Calculated properties

## Co2NiSi3P6 (C2, No. 5)
LAK results
remark: doubtful: it includes the strain energy of another functional's geometry
energy of mixing from NiSiP2 and CoSiP2 in the P-4m2 structure: 3.276 meV/atom